{"compound": "O at the asymmetric 104° grain boundary (2 -3 5)/(-1 0 -1) in MnP-type NiSi", "system": "lowest arrangement found, 3.16 solute atoms per nm²", "method": "RPBE", "remark": "not checked against measurements; the solute changed the boundary's structure; may depend on the cell's size", "segregation energy from its most stable site in bulk NiSi (negative if bound) (mean per solute atom) [eV]": -2.64}